First-principles data

According to ωB97M-V//ωB97X-D3(BJ), the gas-phase dissociative ionization e⁻ + WCl5(OMe2) → WCl4(OMe2)⁺ + Cl + 2 e⁻ (remark: not checked against measurements) has a thermochemical threshold energy at 0 K of 10.21 eV.

According to ωB97M-V//ωB97X-D3(BJ), the gas-phase dissociative electron attachment e⁻ + Ta(vinyl)Cl4 → TaCl4 + C2H3⁻ (remark: not checked against measurements) has a thermochemical threshold energy at 0 K of 1.94 eV.